First-principles data

| compound | symmetry | functional | theoretical electronic band gap [eV] |
|---|---|---|---|
| Ca₇AgPd₈Te₈O₄₈ | P1̄ | r2SCANh | 1.1 |
| Bi₇RhSi₈O₂₈ | P1 | HSE06 hybrid DFT | 3.5 |